* SrTiIr (P4/nmm): PET-OMAD-S (machine-learned potential) E_form -0.5 eV/atom
* Mg2Cd2HgTe5 (C2): HSE calculated width of the largest electronic gap close to E_F 1.839 eV, calculated occupied-unoccupied gap 1.839 eV
* Ti2MoPd (Fm-3m), neutral nitrogen interstitial (N_i), cell size N_atoms = 32: MS0 near-Fermi-level density of states (DOS, window half-width ≈ 0.4 eV) 0.549 states/eV per atom
* Pd9CuSn2 (P4/mmm), substitutional nickel impurity at the palladium site (NiPd) (site 1 of 4), substitution level 1/18: GGA-PBEsol near-Fermi-level density of states (DOS, window half-width ≈ 0.4 eV) 0.824 states/eV per atom, spin polarization P close to the Fermi level -11.18 %, M_tot per cell 1.47 μB, maximum site-projected spin moment 0.735 μB
* La6RhZn2 (P-62m), neutral zinc vacancy (VZn), vs. pure elements, 27 atoms/cell: r²SCAN formation enthalpy 1.1 eV
* Sb4SiSe7S (R3m): GGA-PBEsol Poisson's ratio (Voigt–Reuss–Hill average) 0.411, longitudinal wave speed c_L in a polycrystal 2.985 km s⁻¹, polycrystalline shear wave velocity 1.160 km s⁻¹, θ_D^el 129.2 K
* V10Mo (C2/m): PET-MAD-S 1.6 (machine-learned potential) lowest zone-centre optic mode frequency (negative when imaginary) 157.3 cm-1
* (001) K2CdSnS4 surface (I-42m), thickness t = 16.8 Å: r²SCAN EA 5.5 eV
* Y3AlSe2 (Immm): HSE near-Fermi-level density of states (DOS, window half-width ≈ 0.2 eV) 0.179 states/eV per atom
* NbS2Br2, substitutional tellurium impurity at the bromine site (TeBr) in a sheet, substitution level 1/12: sX-LDA (remark: doubtful) calculated width of the largest electronic gap close to E_F 1.117 eV
* Mn3Co3Si2 (R3m): PET-OMat-S (machine-learned potential) average volume per atom 11 Å^3/atom
* La2Au3ZnGa4 (P-4m2), Al substituting for Ga (site 1 of 3), 1 in 16: PET-OMat-S (machine-learned potential) substitutional energy -0.2 eV
* TaNb7O12 (R3): r²SCAN average volume per atom 14 Å^3/atom
* LaAu10Ag2 (P-1), Mg substituting for Ag, 1 in 4: SOGGA near-Fermi-level density of states (DOS, window half-width ≈ 0.4 eV) 0.317 states/eV per atom
* ZrNiSi (Pnma), neutral silicon vacancy (VSi), cell size N_atoms = 24: GGA-PBEsol near-Fermi-level density of states (DOS, window half-width ≈ 0.4 eV) 0.608 states/eV per atom
* beta-ZnMoO4, substitutional lead impurity at the zinc site (PbZn), substitution level 1/8: PET-MAD-S 1.6 (machine-learned potential) substitutional energy 1.6 eV